Rb2SiSeS2 (C2/m) by r2SCAN+rVV10 -> density 3.14 g/cm³, energy above competing phases 18 meV/atom, cohesive energy 3.80 eV/atom
Cu3Au-type Pd3Sn by r2SCAN meta-GGA -> density 11.35 g/cm³, cohesive energy 4.39 eV/atom, states at Fermi level 0.207 per eV per atom
CaOs2O6 (P-31m) by r2SCAN meta-GGA -> density 7.40 g/cm³, energy above competing phases 2 meV/atom, cohesive energy 5.59 eV/atom
potassium tetrafluoromanganate(III) (P2/c) by r2SCAN+rVV10 -> density 3.06 g/cm³, energy above competing phases 50 meV/atom, cohesive energy 4.30 eV/atom